At the PET-OMat-S (machine-learned potential) level, As4CaCu4MgSr2 (C2/m) shows a formation energy from the elements of -0.67 eV atom⁻¹.
According to SevenNet-0 (machine-learned potential), Cl6CsV (F-43m) has a K0 of 9 GPa.
According to DFT-PBEsol, AgF6Rb2Tl (C2/m) has a volume per atom of 18.0 A^3/atom.
According to MGGAC, BaCo2O5Y (P4/mmm) (spin polarization neglected) has an electronic density of states near the Fermi level (within about 0.2 eV) of 0.227 states/eV per atom.
At the rVV10 level, Zr2MnFeIr2Al2 (P-4m2) shows a K0 of 183 GPa.
At the DFT (LDA) level, CdO7Si2Zr (C2) shows an electron band mass of 0.55 m₀.
At the DFT-PBEsol level, Al3As5B2 (Imm2) (constrained to the Ga3B2As5 lattice) shows a computed lowest direct band-gap energy E_dir of 0.654 eV.
At the DFT-HSE06 level, MnNiSSe (Pmm2) (uniaxially strained by +2% along [010], zero transverse strain) shows an electronic density of states near the Fermi level (within about 0.2 eV) of 0.244 states/eV per atom and an average Fermi velocity of 6.918 10⁵ m/s.
At the SevenNet-l3i5 (machine-learned potential) level, AlCdPt2 (P4/mmm) shows a volume per atom of 16.1 A^3/atom.
At the DFT-r2SCAN level, AsGe2Mg2P3 (C2) (P1 site ordering, fraction of unlike pairs = 67%) shows a relative energy E_rel (reference: C2 ordering) of 0.000 meV per atom.
At the r²SCAN+D3(BJ) level, C18H8N4Te2 (C2/m) (at 1 GPa) shows a density of 2.706 g/cm³, a mean nearest-neighbor separation of 1.271 Å and an average Te-site bond length (first coordination sphere) of 2.122 Å.
At the PET-OMAD-S (machine-learned potential) level, InKSe2 (I-42d) shows a formation energy from the elements of -0.84 eV atom⁻¹.
According to DFT (LDA), AlSr2NbO6 (P4/mmm) (P4/mmm order with 33% unlike pairs) has a computed electronic band gap of 0.46 eV.
At the DFT-r2SCAN level, AlCo2Ti (P4/mmm) shows a magnetic moment per atom of 0.25 μB per atom. Experimentally, AlCo2Ti (Heusler) has a saturation moment per atom of 0.185 μB.
According to DFT-r2SCAN, HfO4Ta (C2/m) has an electronic density of states near the Fermi level (within about 0.4 eV) of 0.249 states/eV per atom.
According to DFT-r2SCAN, Ge2Os2Pu (I4/mmm) has a magnetic moment per atom of 1.10 μB per atom.